Computed values

We ran DFT (r2SCAN) on CuO6P2 (space group C2) (remark: the magnetic order is undecided) and found that its net spin moment is 0.11 μ_B/atom.